Within GGA-PBEsol, Hf2ZnGa3 [R-3m] is found to have a lowest optical-branch frequency at the BZ center (negative for an imaginary mode) of 72.50 cm-1, a ρph(300 K) in the ab plane of 20.57 μΩ cm, a 300 K lattice-scattering resistivity along c of 23.78 μΩ cm, a λep of 0.160 and an electronic mean free path at T = 300 K of 10.54 nm.

Within HISS, molybdenum monocarbide [No. 63] is found to have a lowest optical-branch frequency at the BZ center (negative for an imaginary mode) of 137.3 cm-1.

Within DFT-LDA, ZrMoSe4 [No. 187] is found to have a lowest optical-branch frequency at the BZ center (negative for an imaginary mode) of 19.95 cm-1.

Within GGA-PBEsol, Sr6AlFeO2 [Fm-3m] is found to have a lowest optical-branch frequency at the BZ center (negative for an imaginary mode) of -36.09 cm-1.

Within Stillinger-Weber (force field), CdHgZn3Te5 [Imm2] is found to have a lowest optical-branch frequency at the BZ center (negative for an imaginary mode) of 34.11 cm-1.

CoTe5 [No. 10] (under 2 GPa) was studied in r2SCAN meta-GGA, where its lowest optical-branch frequency at the BZ center (negative for an imaginary mode) equals -40.65 cm-1.

Within GGA-PBEsol, tantala [No. 12] is found to have a lowest optical-branch frequency at the BZ center (negative for an imaginary mode) of 95.00 cm-1 and a directionally averaged long-wavelength refractive index of 1.936. Experiment gives Ta2O5 (phase not stated) a refractive index of 2.28 (at 400 nm).

Within PBEsol+D3, oxygen difluoride [No. 141] is found to have a lowest optical-branch frequency at the BZ center (negative for an imaginary mode) of -35.17 cm-1.

stannite copper cadmium tin sulfide (uniaxially strained by -1.2% along [001]) was studied in PET-OMAD-S (machine-learned potential), where its lowest optical-branch frequency at the BZ center (negative for an imaginary mode) equals 59.63 cm-1.

Within HSE06 hybrid DFT, BaMgPd2Zn2 [P-3m1] (+1% biaxial strain in the (11-20) plane) is found to have a lowest optical-branch frequency at the BZ center (negative for an imaginary mode) of 54.67 cm-1.

Within PET-OMAD-S (machine-learned potential), CaZnSi2 [No. 166] is found to have a lowest optical-branch frequency at the BZ center (negative for an imaginary mode) of 127.4 cm-1.

cadmium metaborate [No. 66] (uniaxially strained by +1.6% along [100]) was studied in GGA-PBEsol, where its lowest optical-branch frequency at the BZ center (negative for an imaginary mode) equals 43.01 cm-1, its average electronic part of the relative permittivity equals 3.542 and its directionally averaged long-wavelength refractive index equals 1.882.

Within PET-MAD-S 1.6 (machine-learned potential), BaZnOSe [P3m1] is found to have a lowest optical-branch frequency at the BZ center (negative for an imaginary mode) of 76.77 cm-1, an isotropic average of the lattice thermal conductivity tensor at 300 K of 3.199 W/m-K, a lattice thermal conductivity κ⊥ (normal to c) at 300 K of 3.458 W/m-K, a lattice thermal conductivity in the c direction at 300 K of 2.682 W/m-K and an orientation-averaged phonon thermal conductivity at 300 K for isotopically pure material of 3.227 W/m-K.

Cu3AsTe2Se2 [No. 5] (uniaxially strained by +3% along [001]) was studied in GGA-PBEsol, where its lowest optical-branch frequency at the BZ center (negative for an imaginary mode) equals 55.02 cm-1.

HfZrRh6 [P4/mmm] was studied in PET-OMat-S (machine-learned potential), where its lowest optical-branch frequency at the BZ center (negative for an imaginary mode) equals 106.9 cm-1.

MgHgZn2Se4 [P-4m2] (-1.5% biaxial strain in the (001) plane) was studied in r2SCAN meta-GGA, where its lowest optical-branch frequency at the BZ center (negative for an imaginary mode) equals 24.48 cm-1.

MnBeZn2O4 [No. 121] (uniaxially strained by -2.4% along [110]) was studied in GGA-PBEsol, where its lowest optical-branch frequency at the BZ center (negative for an imaginary mode) equals 129.2 cm-1.

Mo3Au2 [I4/mmm] (on the lattice of Ta3Au2) was studied in GGA-PBEsol, where its lowest optical-branch frequency at the BZ center (negative for an imaginary mode) equals 83.07 cm-1.

Within GGA-PBEsol, beta-WB [Cmcm] (+1.2% uniaxial strain along [010]) is found to have a lowest optical-branch frequency at the BZ center (negative for an imaginary mode) of 147.0 cm-1.

Within GGA-PBEsol, B2NP [No. 115] (under 2 GPa) is found to have a lowest optical-branch frequency at the BZ center (negative for an imaginary mode) of 398.2 cm-1, an isotropic average of the lattice thermal conductivity tensor at 300 K of 139.2 W/m-K, a lattice thermal conductivity κ⊥ (normal to c) at 300 K of 138.8 W/m-K, a lattice thermal conductivity in the c direction at 300 K of 139.8 W/m-K and an orientation-averaged phonon thermal conductivity at 300 K for isotopically pure material of 147.9 W/m-K.

CuIn2AsSe2 [No. 119] (-3% equibiaxial strain in (001)) was studied in PBEsol+SOC, where its lowest optical-branch frequency at the BZ center (negative for an imaginary mode) equals 39.55 cm-1.

Within r2SCAN meta-GGA, L21 ScCu2In ((001)-plane biaxial strain: +2%, cell clamped out of plane) is found to have a lowest optical-branch frequency at the BZ center (negative for an imaginary mode) of 101.8 cm-1.

Within PET-OMAD-S (machine-learned potential), Cs2Te5 [No. 12] is found to have a lowest optical-branch frequency at the BZ center (negative for an imaginary mode) of 44.82 cm-1.

Au7Cu [No. 225] was studied in PET-OMat-S (machine-learned potential), where its lowest optical-branch frequency at the BZ center (negative for an imaginary mode) equals 32.01 cm-1.

wolframite indium niobate (under 4 GPa) was studied in HSE06 hybrid DFT, where its lowest optical-branch frequency at the BZ center (negative for an imaginary mode) equals 123.3 cm-1.

SrMg5Te6 [No. 12] was studied in HSE06 hybrid DFT, where its lowest optical-branch frequency at the BZ center (negative for an imaginary mode) equals 50.44 cm-1.

LaPt2CuSi2 [No. 164] was studied in MACE-MPA-0 (machine-learned potential), where its lowest optical-branch frequency at the BZ center (negative for an imaginary mode) equals 60.05 cm-1.

Within HISS, ScNbMoGa [P4mm] is found to have a lowest optical-branch frequency at the BZ center (negative for an imaginary mode) of 108.0 cm-1.

Within r2SCAN meta-GGA, Pt2Te [No. 194] is found to have a lowest optical-branch frequency at the BZ center (negative for an imaginary mode) of 51.87 cm-1.

BaAuSi2Ge [No. 107] was studied in SevenNet-0 (machine-learned potential), where its lowest optical-branch frequency at the BZ center (negative for an imaginary mode) equals 47.84 cm-1.

Within rVV10, copper aluminum ditelluride [No. 6] (under 2 GPa) is found to have a lowest optical-branch frequency at the BZ center (negative for an imaginary mode) of 32.93 cm-1.

Within GGA-PBEsol, magnesium sulfate [No. 82] is found to have a lowest optical-branch frequency at the BZ center (negative for an imaginary mode) of 80.59 cm-1.